Computed values

Calculations on rhombohedral MoLa₆O₁₂ (R-3, #148) (+0.75% biaxial strain in the (10-10) plane) with hybrid DFT (HSE06) yield a computed smallest direct gap of 3.760 eV.